formula; case; theory; remark; result
amorphous phase of InGaZnO₄ (3 K/ps quench); Zn atom (bonded to 4 O at 1.93 to 2.00 Å), melt-quench model no. 7, without defects; HSE06 on r2SCAN geometries; "such values missed their lab check; a learned potential made the glass"; zinc-67 quadrupolar coupling C_Q -12.0 MHz
In-Ga-Zn oxide (amorphous, 1:1:4 metal atomic ratio); "Zn atom (bonded to 4 O; 3.40 Å from the defect) at an O vacancy holding one H (charge +1; as H on metal; the missing O was bonded to 1 In, 1 Ga and 2 Zn; nearest metals Ga at 1.9 Å, Zn at 2.0 Å, In at 2.5 Å, Zn at 2.6 Å and Zn at 3.3 Å)"; LAK on r2SCAN geometries; "such values missed their lab check; a learned potential made the glass"; zinc-67 quadrupolar coupling C_Q 18.9 MHz
amorphous In-Ga-Zn oxide (In:Ga:Zn = 1:2:1); Zn atom (bonded to 4 O at 1.93 to 2.03 Å), defect-free, quenched sample 3; HSE06 on r2SCAN geometries; "such values missed their lab check; a learned potential made the glass"; zinc-67 quadrupolar coupling C_Q 18.7 MHz
amorphous InZnO_x (In/Zn = 1/2); "Zn atom (with a share of the trapped electrons; neighbours O at 1.93, 1.98 and 2.01 Å; nearest metal In at 2.77 Å; 2.1 Å from the defect) at an O vacancy (charge 0; the missing O was bonded to 3 In and 1 Zn; nearest metals In at 1.2 Å, Zn at 2.1 Å, In at 2.3 Å, In at 3.1 Å and In at 3.2 Å)"; HSE06 on r2SCAN geometries; "such values missed their lab check; a learned potential made the glass; the structure isn't a minimum in HSE06"; "zinc-67 quadrupolar coupling C_Q 18.0 MHz; quadrupolar asymmetry 0.19"
amorphous InZnO_x (In/Zn = 1/3); Zn atom (bonded to 4 O at 1.97 to 2.06 Å), melt-quench model no. 3, without defects; LAK on r2SCAN geometries; "such values missed their lab check; a learned potential made the glass; the sign means little, as η is near 1"; zinc-67 quadrupolar coupling C_Q 19.0 MHz
In-Ga-Zn oxide (amorphous, 1:1:2 metal atomic ratio); "Zn atom (bonded to 4 O; 3.61 Å from the defect) at interstitial H (charge +1; as a hydroxyl; nearest metals Ga at 2.3 Å, Zn at 2.4 Å, Zn at 2.5 Å, Zn at 2.6 Å and In at 3.1 Å)"; LAK on r2SCAN geometries; "such values missed their lab check; a learned potential made the glass"; zinc-67 quadrupolar coupling C_Q 15.9 MHz
amorphous GaZnO_x (Ga/Zn = 1/2); "Zn atom (bonded to 5 O; to 4 O without the defect; 2.42 Å from the defect) at an O vacancy holding two H (charge 0; as two H on metals; the missing O was bonded to 2 Ga and 1 Zn; nearest metals Ga at 1.8 Å, Zn at 2.0 Å, Zn at 2.5 Å, Zn at 2.6 Å and Zn at 3.5 Å)"; DFT-r2SCAN; "such values missed their lab check; a learned potential made the glass; includes a lasting rearrangement of the glass"; "zinc-67 quadrupolar coupling C_Q -13.7 MHz; quadrupolar asymmetry 0.66"
In-Ga-Zn oxide (amorphous, 1:3:2 metal atomic ratio); "Zn atom (bonded to 4 O; 3.76 Å from the defect) at an O vacancy (charge +2; the missing O was bonded to 1 Ga and 2 Zn; nearest metals Zn at 2.4 Å, Zn at 2.6 Å, Ga at 2.8 Å, Ga at 3.4 Å and Ga at 3.4 Å)"; DFT-r2SCAN; "such values missed their lab check; a learned potential made the glass"; "zinc-67 quadrupolar coupling C_Q 21.6 MHz; quadrupolar asymmetry 0.69"
amorphous In-Zn oxide (In:Zn = 1:5); "Zn atom (bonded to 4 O; 3.96 Å from the defect) at an O vacancy holding two H (charge +2; as one H on metal and a hydroxyl; the missing O was bonded to 1 In and 3 Zn; nearest metals Zn at 1.9 Å, Zn at 2.2 Å, In at 2.3 Å, Zn at 2.8 Å and Zn at 3.1 Å)"; DFT-r2SCAN; "such values missed their lab check; a learned potential made the glass"; "zinc-67 quadrupolar coupling C_Q 23.4 MHz; quadrupolar asymmetry 0.19"
In-Ga-Zn oxide (amorphous, 1:3:6 metal atomic ratio); Zn atom (bonded to 4 O at 1.95 to 2.05 Å), melt-quench model no. 2, without defects; HSE06 on r2SCAN geometries; "such values missed their lab check; a learned potential made the glass; the sign means little, as η is near 1"; zinc-67 quadrupolar coupling C_Q -7.1 MHz
amorphous In-Ga-Zn oxide (In:Ga:Zn = 3:2:1); "Zn atom (bonded to 4 O; 3.99 Å from the defect) at an O vacancy holding two H (charge +2; as one H on metal and a hydroxyl; the missing O was bonded to 2 In and 1 Zn; nearest metals In at 1.9 Å, Zn at 2.3 Å, In at 2.6 Å, Ga at 2.9 Å and Ga at 3.3 Å)"; LAK on r2SCAN geometries; "such values missed their lab check; a learned potential made the glass"; zinc-67 quadrupolar coupling C_Q 26.6 MHz
In-Ga-Zn oxide (amorphous, 2:1:2 metal atomic ratio); Zn atom (bonded to 5 O at 1.95 to 2.36 Å), melt-quench model no. 3, without defects; r2SCAN with semicore states; "such values missed their lab check; a learned potential made the glass; the sign means little, as η is near 1"; zinc-67 quadrupolar coupling C_Q 22.2 MHz
In-Ga-Zn oxide (amorphous, 2:2:1 metal atomic ratio); Zn atom (bonded to 5 O at 1.99 to 2.44 Å), melt-quench model no. 6, without defects; DFT-r2SCAN; "such values missed their lab check; a learned potential made the glass"; "zinc-67 quadrupolar coupling C_Q -16.5 MHz; quadrupolar asymmetry 0.88"
amorphous InZnO_x (In/Zn = 1/1); "Zn atom (bonded to 4 O; 2.49 Å from the defect) at interstitial H (charge +1; as a hydroxyl; nearest metals Zn at 2.5 Å, Zn at 2.5 Å, In at 2.8 Å, In at 2.9 Å and In at 3.1 Å)"; DFT-r2SCAN; "such values missed their lab check; a learned potential made the glass"; "zinc-67 quadrupolar coupling C_Q 20.2 MHz; quadrupolar asymmetry 0.22"
amorphous In-Ga-Zn oxide (In:Ga:Zn = 5:1:6); Zn atom (bonded to 4 O at 1.92 to 2.02 Å), defect-free, quenched sample 2; DFT-r2SCAN; "such values missed their lab check; a learned potential made the glass"; "zinc-67 quadrupolar coupling C_Q -15.3 MHz; quadrupolar asymmetry 0.89"
In-Ga-Zn oxide (amorphous, 3:1:2 metal atomic ratio); Zn atom (bonded to 5 O at 1.95 to 2.12 Å), melt-quench model no. 4, without defects; r2SCAN with semicore states; "such values missed their lab check; a learned potential made the glass"; zinc-67 quadrupolar coupling C_Q -18.9 MHz
amorphous GaZnO_x (Ga/Zn = 1/5); Zn atom (bonded to 4 O at 1.92 to 2.02 Å), melt-quench model no. 2, without defects; DFT-r2SCAN; "such values missed their lab check; a learned potential made the glass"; "zinc-67 quadrupolar coupling C_Q 14.7 MHz; quadrupolar asymmetry 0.53"
In-Ga-Zn oxide (amorphous, 4:2:3 metal atomic ratio); "Zn atom (bonded to 4 O; 2.54 Å from the defect) at interstitial H (charge -1; as a hydroxyl; nearest metals Zn at 2.3 Å, Zn at 2.3 Å, Zn at 2.5 Å, In at 2.7 Å and In at 3.1 Å)"; HSE06 on r2SCAN geometries; "such values missed their lab check; a learned potential made the glass; it may ionize in a larger cell; metals trap two of the electrons, and in HSE06 such forms are almost never as stable as charge +1; the sign means little, as η is near 1"; zinc-67 quadrupolar coupling C_Q -27.1 MHz
In-Ga-Zn oxide (amorphous, 2:1:3 metal atomic ratio); "Zn atom (bonded to 4 O; 3.49 Å from the defect) at interstitial H (charge +1; as a hydroxyl; nearest metals In at 2.3 Å, Zn at 2.5 Å, In at 2.6 Å, Zn at 3.0 Å and In at 3.1 Å)"; LAK on r2SCAN geometries; "such values missed their lab check; a learned potential made the glass"; zinc-67 quadrupolar coupling C_Q 34.6 MHz
amorphous In-Ga-Zn oxide (In:Ga:Zn = 2:1:1); "Zn atom (bonded to 4 O; 3.67 Å from the defect) at an O vacancy holding two H (charge 0; as two H on metals; the missing O was bonded to 1 In, 1 Ga and 1 Zn; nearest metals Zn at 1.5 Å, Ga at 2.0 Å, In at 2.2 Å, Ga at 2.8 Å and Zn at 3.7 Å)"; DFT-r2SCAN; "such values missed their lab check; a learned potential made the glass"; "zinc-67 quadrupolar coupling C_Q 25.4 MHz; quadrupolar asymmetry 0.67"